Compound	Space group	Case	Functional	Isotropic on-site force constant of N [eV/Å²]
zinc-blende gallium(III) antimonide	F4̄3m	nitrogen dopant on an antimony site, uncharged	r2SCAN	9.2